DFT results

## Bi2O2S (Pnnm), (001) surface, 5.7 Å film
HISS results
EA: 4.5 eV

## rhombohedral Bi1 Mg1 O3 (R3̄, No. 148), (112̄0) facet, 5.6 Å thick film
LDA results
EA: 5.2 eV

## orthorhombic Al1 In2 N1 P2 (Imm2, No. 44), (010) facet, 9.8 Å thick film
HLE16 results
EA: 5.1 eV

## triclinic ordered ReS₁.₅Se₀.₅ (P1̄, No. 2), two-dimensional structure, layer count 2
rev-vdW-DF2 results
EA: 4.6 eV

## NiAs-type MgTe (P63/mmc), (11-20) surface, 8.4 Å film
PBEsol results
EA: 4.2 eV

## Cl1 Hg1 Tl1, thin film exposing the (100) face, thickness ≈ 9 Å, indices referred to the ordered cell, F substituted for the outermost Cl
LDA results
EA: 3.8 eV

## rhombohedral As1 Ga1 S1 Zn1 (R3m, No. 160), (112̄0) facet, 17.6 Å thick film
r2SCAN+D3(BJ) results
EA: 3.6 eV

## laurionite-type HPbOI, (010) facet, 10.4 Å thick film
sX-LDA results
EA: 2.6 eV